Simulation summary

At the LDA level, Ti2Pt3 (I4/mmm, tetragonal) shows an electronic density of states near the Fermi level (within about 0.2 eV) of 0.932 states/eV per atom.
At the r2SCANh level, YAgSSe (Cmm2, orthorhombic) (+0.75% [010] uniaxial strain) shows a calculated direct gap E_g,dir of 1.897 eV.
According to HSE06, Fr2KSbH2F4 (I4/mmm) has an elastic stiffness constant C13 of 10.95 GPa, an elastic stiffness constant C33 of 36.79 GPa, an elastic stiffness constant C44 of 10.08 GPa, a Poisson's ratio (Hill) of 0.268, a speed of sound (longitudinal, polycrystalline) of 2.847 km s⁻¹ and a transverse acoustic velocity v_T in polycrystalline form of 1.603 km s⁻¹.
At the HSE06 level, BaSb2Al2O7 (R32, rhombohedral) (+1.2% [11-20] uniaxial strain) shows a calculated energy gap of 4.45 eV.
According to r²SCAN, MgHg6Te7 (R3m) (+0.8% uniaxial strain along [0001]) has a lowest optical-branch frequency at the BZ center (negative for an imaginary mode) of 13.11 cm⁻¹.
According to r2SCAN+rVV10, Ni2Te (Cmcm, orthorhombic) ((010) in-plane biaxial strain of +1%) has an electronic density of states near the Fermi level (within about 0.2 eV) of 1.068 states/eV per atom, an energy relative to the unstrained structure of 1.027 meV/atom and a mean in-plane stress (negative in compression) of 0.851 GPa.
According to LDA, SrAgCuSi2 (I-4m2) has a calculated energy gap of 0.00 eV.
According to PET-OMAD-S (machine-learned potential), Ir3Pb2Al (P4/mmm, tetragonal) has an incompressibility of 165 GPa.